Simulation summary

When D022 zirconium trialuminide is calculated with r2SCAN, the resistivity ρ at 300 K is 11.2 μΩ·cm. When orthorhombic ordered Sn0.5Ge0.5O2 [Cmmm] is calculated with a calculation of effective masses (r²SCAN on HSE06's structure, without spin-orbit coupling), the direction-averaged hole mass is 1.50 m_0, the conduction-band density of states effective mass is 0.23 m_0, the smallest principal value of the conduction-band effective mass tensor is 0.21 m_0, the m*e along the heaviest axis is 0.27 m_0, the interband spacing to the next-higher band at the electron band edge is 4.69 eV and the DOS effective mass md* for holes is 1.45 m_0. When tetragonal Cu3In3Se4Br4 [P-4] is calculated with r²SCAN+rVV10, the volume is 26.6 A^3/atom. We ran a calculation of effective masses (r²SCAN on HSE06's structure, without spin-orbit coupling) on tetragonal ordered In0.5Al0.5S [I-42d] and found that its effective hole mass mh* along the direction of smallest mass is 0.47 m_0, its largest principal effective mass of holes is 0.84 m_0, its VB1–VB2 splitting at the VBM is 0.68 eV, its closest approach in energy of the next band to the lowest conduction band in the vicinity of the CBM is 0.74 eV and its min[E_VB1(k) − E_VB2(k)] for the top two valence bands near the VBM (r2SCAN) is 0.25 eV.